Computed values

HfTl<sub>2</sub>Te<sub>3</sub> in P2<sub>1</sub>/m was studied in r²SCAN+rVV10, where its density equals 8.12 g/cm³, its energy above competing phases equals 0 meV/atom and its cohesive energy equals 3.81 eV/atom.